formula  case  theory  remark  Arrhenius activation energy E_a with the adsorbed state as initial state, T = 250 °C [eV]  log10(A / s⁻¹) for the reaction from the adsorbed state at 250 °C  log10 k_fwd (k_fwd in s⁻¹, adsorbed reactant) at 250 °C  log10 of the back-reaction rate constant in s⁻¹ at 250 °C  base-10 logarithm of the reactive sticking coefficient, 250 °C
amorphous SiO₂ with a methylated surface, used as a model of SiOCH, having 2.8 Si-CH₃ and 1.4 OH per square nanometer  reaction OH* + MeSH → SMe* + H2O (MeSH = methanethiol), 1.45 nm² cell, gas at 10 Pa  transition-state theory on r2SCAN+rVV10  this method missed its lab check on sticking probabilities; one patch of a glass that a learned potential made; the slab may have a lower form; with estimated vibrations  1.54  11.2  -3.7  4.6  -15.0